Formula & System & Method & Remark & IR intensity per cell with the field normal to the surface [km/mol] \\
\hline
α-cristobalite SiO2(101) surface with 4.9 single silanol groups per nm² & band of the antisymmetric deformation of CH3 bonded to C (mixed with the scissor of CH2 bonded to C and N; 4 modes per cell) at the reacting site after the step O-SiMe3* + SiH2(NEt2)2 → O-SiH2(NEt2)* + SiMe3(NEt2) (earlier: SiMe3(NMe2) binds at O-H and loses NMe2 as HNMe2), in-plane cell area of 1.6 nm² & r²SCAN+rVV10 & not checked against measurements; the product may have lower forms & 5.9 \\